Calculated properties

Formula, Functional, Adatom–Al bond length (shortest) at the most stable site [Å], Height above the topmost atom of the clean surface at the most stable adsorption site [Å], "abs(μ_spin) on the adatom (Hirshfeld, lowest site) [Bohr magnetons]", ΔE_hcp-fcc [eV]
a single Sb adatom on Al(111), r2SCAN+rVV10, 2.69, 2.13, 0.00, 0.134